formula & symmetry & case & theory & remark & vacancy trapping energy of interstitial argon neglecting zero-point energy (positive when trapping is favorable) [eV] & E$_{b}$(Ar–vacancy) for interstitial Ar (positive = bound, incl. r²SCAN ZPE) [eV] \\
\hline
Ni2Al3 & P-3m1 & Ar trapped at a vacancy of Ni, Ar next to 6 Al and 1 Ni, host Al displaced off the lattice sites & r²SCAN+rVV10 on rescaled r²SCAN geometries & not checked against measurements & 1.45 & 1.47 \\